Task: estimate the harmonic transition-state theory on r²SCAN+rVV10//rev-vdW-DF2 result for the dissociation of adsorbed SiHOH into adsorbed SiOH and H on Ru(0001) (remark: the same calculation in rev-vdW-DF2 missed its lab check on barriers; no saddle was found on the path).
Answer: log10(k<sub>rev</sub>/s⁻¹) at 300 °C, per site at unit coverages 11.4

Q: What does harmonic transition-state theory on RPBE//rev-vdW-DF2 give for the surface reaction Al(CH<sub>3</sub>)<sub>2</sub>* + TaI<sub>5</sub>* ⟶ Al(CH<sub>3</sub>)<sub>2</sub>I* + TaI<sub>4</sub>* on the Al-terminated Al<sub>3</sub>Ta(110) slab (remark: further bonds break past the saddle)?
A: The log10(k<sub>rev</sub>/s⁻¹) at 300 °C, per site at unit coverages is -1.0.

Task: estimate the harmonic transition-state theory on rev-vdW-DF2 result for the elementary step SiH<sub>3</sub>OCH<sub>3</sub>* + * → SiH<sub>2</sub>OCH<sub>3</sub>* + H* on NbSi<sub>2</sub>(10-12) with Si termination (remark: this method missed its lab check on barriers; the surface itself rearranges).
Answer: log10(k<sub>rev</sub>/s⁻¹) at 300 °C, per site at unit coverages 7.7

Task: estimate the harmonic transition-state theory on rev-vdW-DF2 result for the surface reaction Al(CH<sub>3</sub>)<sub>2</sub>Cl(ads) + RhF<sub>6</sub>(ads) → Al(CH<sub>3</sub>)<sub>2</sub>ClF(ads) + RhF<sub>5</sub>(ads) on Al/Rh-terminated RhAl(110) (remark: this method missed its lab check on barriers; no saddle, as the path falls straight to the products; further bonds break past the saddle).
Answer: log10(k<sub>rev</sub>/s⁻¹) at 300 °C, per site at unit coverages -21.1

Q: What does harmonic transition-state theory on rev-vdW-DF2 give for the reaction Al(iPr-amd)I* → AlI* + iPr-amd* on Al/Ni-terminated NiAl(110) (iPr-amd: N,N'-diisopropylacetamidinate) (remark: this method missed its lab check on barriers; the saddle has no imaginary mode on a rigid slab; the barrier may be far too high, as the path may not begin at the reactant's lowest pose; DFT didn't follow the whole path)?
A: The log10(k<sub>rev</sub>/s⁻¹) at 300 °C, per site at unit coverages is 9.3.

Q: What does harmonic transition-state theory on optB88-vdW//rev-vdW-DF2 give for WOCl<sub>4</sub>* + SiI<sub>3</sub>* -> WOCl<sub>3</sub>* + SiClI<sub>3</sub>* on Si-terminated tetragonal WSi<sub>2</sub> (112) (remark: the same calculation in rev-vdW-DF2 missed its lab check on barriers; the surface itself rearranges; an adsorbate has partly split; close to its periodic image, so may depend on the cell's size; the barrier may be far too high, as the path may not begin at the reactant's lowest pose; only an estimate, as no saddle converged; further bonds break past the saddle)?
A: The log10(k<sub>rev</sub>/s⁻¹) at 300 °C, per site at unit coverages is 5.8.

Q: What does harmonic transition-state theory on optB88-vdW//rev-vdW-DF2 give for the reaction Ti(CH3)2Cp2* → Ti(CH3)2(Cp)* + (Cp)* on Si-terminated C54-TiSi2(111) (remark: the same calculation in rev-vdW-DF2 missed its lab check on barriers; the surface itself rearranges; a much lower path may exist; DFT didn't follow the whole path)?
A: The log10(k<sub>rev</sub>/s⁻¹) at 300 °C, per site at unit coverages is 3.4.

Q: What does harmonic transition-state theory on optB88-vdW//rev-vdW-DF2 give for the surface reaction Mo((CH<sub>3</sub>)<sub>3</sub>CNH)(NH)(ads) → Mo(NH)(ads) + (CH<sub>3</sub>)<sub>3</sub>CNH(ads) on Mo/N-terminated β-Mo<sub>2</sub>N(001) (remark: the same calculation in rev-vdW-DF2 missed its lab check on barriers; the program warned about an electronic state; no saddle was found on the path)?
A: The log10(k<sub>rev</sub>/s⁻¹) at 300 °C, per site at unit coverages is 12.7.

Task: estimate the harmonic transition-state theory on r²SCAN+rVV10//rev-vdW-DF2 result for the reaction AlH2(Me-amd)* → AlH(Me-amd)* + H* on Al/Co-terminated CoAl(110) (Me-amd: N,N'-dimethylacetamidinate) (remark: the same calculation in rev-vdW-DF2 missed its lab check on barriers; the slab's lower magnetic state isn't used).
Answer: log10(k<sub>rev</sub>/s⁻¹) at 300 °C, per site at unit coverages 12.1 and reactive sticking coefficient at 300 °C (log10) 0.0

Task: estimate the harmonic transition-state theory on rev-vdW-DF2 result for the reaction Rh(cod)(Cp)* + O* → Rh(cyclo[CH2CH2CHCHCH2CHCHCH])(Cp)* + OH* on Rh(111) (cod: 1,5-cyclooctadiene) (remark: this method missed its lab check on barriers; a bond is so stretched that an adsorbate may be little more than its pieces; DFT didn't follow the whole path).
Answer: log10(k<sub>rev</sub>/s⁻¹) at 300 °C, per site at unit coverages -9.5

Q: What does harmonic transition-state theory on rev-vdW-DF2 give for SiH<sub>4</sub>* → SiH<sub>3</sub>* + H* on Mo(110) precovered with 3.6 Br/nm² (A = 1.12 nm²) (remark: this method missed its lab check on clean surfaces' barriers; an adsorbed state may be short-lived)?
A: The log10(k<sub>rev</sub>/s⁻¹) at 300 °C, per site at unit coverages is 7.3.

Task: estimate the harmonic transition-state theory on r²SCAN+rVV10//rev-vdW-DF2 result for the transfer of SiI<sub>2</sub> from adsorbed cyclo[CH(SiI<sub>2</sub>)CHCHCHCH] to the Ni-terminated (100) face of δ-Ni<sub>2</sub>Si (axis order b < a < c) to leave adsorbed Cp (remark: the same calculation in rev-vdW-DF2 missed its lab check on barriers; a bond is so stretched that an adsorbate may be little more than its pieces).
Answer: log10(k<sub>rev</sub>/s⁻¹) at 300 °C, per site at unit coverages 0.0

Q: What does harmonic transition-state theory on r²SCAN+rVV10//rev-vdW-DF2 give for the reaction IrCp(CO)2* → Ir(cyclo[CCHCHCHCH])(CO)2* + H* on Ir(211) (remark: the same calculation in rev-vdW-DF2 missed its lab check on barriers; it probably has a faster way to split)?
A: The log10(k<sub>rev</sub>/s⁻¹) at 300 °C, per site at unit coverages is -0.5 and the reactive sticking coefficient at 300 °C (log10) is 0.0.

Q: What does harmonic transition-state theory on rev-vdW-DF2 give for the elementary step SiFI* + * → SiF* + I* on TaSi<sub>2</sub>(10-12) with Si termination (remark: this method missed its lab check on barriers; the surface itself rearranges)?
A: The log10(k<sub>rev</sub>/s⁻¹) at 300 °C, per site at unit coverages is 4.7.

Q: What does harmonic transition-state theory on r²SCAN+rVV10//rev-vdW-DF2 give for the reaction cyclo[CH2CH2CH2CH2CH2CH2]* → cyclo[CH2CH2CH2CH2CH2CH]* + H* on Al-terminated γ-TiAl(110) (remark: the same calculation in rev-vdW-DF2 missed its lab check on barriers; a lower minimum than the products' lies just after the saddle; the slab's lower magnetic state isn't used)?
A: The log10(k<sub>rev</sub>/s⁻¹) at 300 °C, per site at unit coverages is 2.2.

Task: estimate the harmonic transition-state theory on r²SCAN+rVV10//rev-vdW-DF2 result for the reaction Ti(CH3)I3* + H* → TiI3* + CH4* on Al-terminated Al3Ti(110) (remark: the same calculation in rev-vdW-DF2 missed its lab check on barriers; a lower path, on which other bonds change too, may exist).
Answer: log10(k<sub>rev</sub>/s⁻¹) at 300 °C, per site at unit coverages -3.0